crystal & symmetry & system & theory & remark & result \\
\hline
tetragonal HfO$_{2}$:Si (P42/nmc, Si at 3.12% of cations) & - & stress-free, one quasi-random Hf31SiO64 cell & r2SCAN+rVV10 & not checked against measurements; the cell is held, and may deform if free & direction-averaged optical permittivity 4.72 \\
In-Ga-Zn oxide (amorphous, 2:2:1 metal atomic ratio) & - & Ga atom (bonded to 4 O; 2.77 Å from the defect) at interstitial H (charge +1; as a hydroxyl; nearest metals Zn at 2.5 Å, Zn at 2.7 Å, Ga at 2.8 Å, In at 2.8 Å and In at 2.9 Å) & DFT-r2SCAN & not checked against measurements; a learned potential made the glass; without the cell's charged background, about 0.2 eV higher per unit of positive charge; with the core hole its sign may differ & initial-state Ga 1s core-level binding energy shift relative to the Ga average in the defect-free film 0.05 eV; Ga 1s binding energy shift without final-state effects, relative to the same atom in the absence of the defect 0.18 eV \\
the gas-phase dissociative ionization e⁻ + TeMe(SH) → TeMe⁺ + SH + 2 e⁻ & - & - & CCSD(T)//ωB97X-D3(BJ) & not checked against measurements & thermodynamic threshold energy at 0 K 10.50 eV \\
PtSi & Pnma, #62 & point defect $\mathrm{Cl_{Si}}$ & DFT-PBEsol & the crystal distorts easily, so it may depend on the cell & relaxation volume V$_{rel}$ calculated with a supercell of 192 lattice sites 9.3 Å³; shortest defect–Pt distance 2.51 angstrom; off-center displacement of the Cl defect atom 0.51 angstrom; Bader charge on the Cl point-defect atom -0.41 e \\
alpha-Al$_{2}$O$_{3}$ & R$\bar{3}$c, #167 & $\mathrm{Si_{Al}}$-$\mathrm{v_{Al}}$ pair, charge -1, spin 1/2, about C1 symmetry, nucleus: O with 3 Al at 1.87 to 1.99 Å, with the most spin & DD-PBE0 on HSE06 geometries & - & isotropic part of the ¹⁷O hyperfine tensor -60.2 MHz; electron–nuclear dipolar coupling constant T for ¹⁷O (A∥ = A$_{iso}$ + 2T) -130 MHz; ¹⁷O quadrupole coupling constant -13.9 MHz; integrated spin magnetization in the atom's Voronoi volume 0.845 electrons \\
gas-phase reaction Al(CH3)ClF → Al(CH3)F + Cl & - & - & RPBE//PBE0-D3(BJ) & not checked against measurements & 298 K enthalpy of reaction 459.5 kJ/mol \\
dissociation step MoO(OH)Cl$_{2}$(a) → MoOCl$_{2}$(a) + OH(a) on the Si-terminated (10$\bar{1}$1) slab of hexagonal MoSi$_{2}$ & - & - & harmonic transition-state theory on rev-vdW-DF2 & this method missed its lab check on barriers & log10(k$_{1}$/s⁻¹), forward step, T = 200 °C 9.1; log10(k$_{1}$/s⁻¹), forward step, T = 300 °C 9.8; log10(k$_{1}$/s⁻¹), forward step, T = 400 °C 10.3; log10 of the backward rate constant in site⁻¹ s⁻¹ at 300 °C and unit coverages 2.4 \\
gaseous WOF4 & - & - & PBE0-D3(BJ) & - & molecular dipole moment 0.40 D; HOMO level -11.69 eV; computed E$_{gap}$ (HOMO-LUMO) 7.70 eV; zero point energy 34.0 kJ/mol; standard absolute molar entropy, 298 K 340 J/(mol K); ω of the strongest IR band (harmonic) 705 1/cm \\
decomposition of the NO adsorbate to N and O adatoms on silicon-terminated Mo$_{3}$Si(110) & - & - & optB88-vdW//rev-vdW-DF2 & not checked against measurements & energy of reaction with all species adsorbed separately -2.15 eV \\
the reaction CH3CH2C(O)CCHCHC* → CH3CH2CO* + CCHCHC* on Co(0001) & - & - & optB88-vdW//rev-vdW-DF2 & not checked against measurements & energy of reaction with all species adsorbed separately 0.25 eV \\
dissociation of an isolated InHI$_{2}$ molecule into InHI and I⁻ upon capture of a free electron & - & - & CCSD(T)//ωB97X-D3(BJ) & not checked against measurements & thermodynamic threshold energy at 0 K -0.17 eV \\
N–H bond scission in NH* to give N* and H* on Hf/N-terminated HfN(100) & - & - & r2SCAN+rVV10//rev-vdW-DF2 & not checked against measurements; the program warned about an electronic state & energy of reaction with all species adsorbed separately 0.78 eV \\